DFT results

## RhCuAl4 in I422
PET-MAD-S 1.6 (machine-learned potential) results
Voigt–Reuss–Hill shear modulus: 18.33 GPa
E_Hill: 52.17 GPa
elastic stiffness coefficient c11: 139.7 GPa
elastic stiffness coefficient c12: 133.4 GPa
elastic stiffness coefficient c13: 82.94 GPa
elastic stiffness coefficient c33: 143.3 GPa

## BaSi (100) surface in Cmcm, t_film = 5.0 Å
DFT-PBE results
E_surf: 0.65 J m⁻²

## marcasite FeS2, substitutional chlorine impurity at the sulfur site (Cl_S), substituted fraction x = 1/16
DFT-PBE results
substitutional energy: 1.18 eV

## TaLaSr2As4 (100) surface in C2/m, t_film = 14.3 Å
vdW-DF2 results
remark: doubtful: it includes the strain energy of another functional's geometry
E_surf: 1.21 J m⁻²

## WMo in Cmmm, (010) surface, 18.0 Å film
DFT-r2SCAN results
DOS within ~0.2 eV of EF: 0.584 states/eV per atom

## HfZrW3Ti3Si8 in Pmm2
PET-MAD-S 1.6 (machine-learned potential) results
remark: doubtful: it relaxed to a cell whose proportions differ from the given one's by over 8%
highest zone-center phonon frequency of the computed cell: 420.0 cm-1

## WVGe2Si2 (010) surface in Cmmm, t_film = 8.0 Å
DFT-PBE results
average nearest-neighbor distance: 2.554 Å
film thickness (nucleus to nucleus): 7.183 Å
shortest interatomic distance d_min: 2.413 Å

## Ba2Sb (100) surface in I4/mmm, t_film = 5.3 Å
DFT (LDA) results
IP: 0.24 eV

## alpha-Y (10-10) surface, t_film = 18.7 Å
DFT-r2SCAN results
DOS within ~0.2 eV of EF: 1.798 states/eV per atom

## Ag3Ir in Pm-3m
LAK results
E_f: 0.42 eV per atom

## ordered Ga0.5Al0.5As in R3m, substitutional tin impurity at the gallium site (Sn_Ga) (site 2 of 2), 25% Sn substitution
DFT-PBEsol results
remark: doubtful
total magnetic moment per cell: 0.224 μ_B
largest local magnetic moment (spin contribution): 0.037 μ_B

## ordered Hf0.5Zr0.5O2 in Pban, substitutional tantalum impurity at the zirconium site (Ta_Zr), substituted fraction x = 1/4
DFT-PBEsol results
substitutional energy: 3.34 eV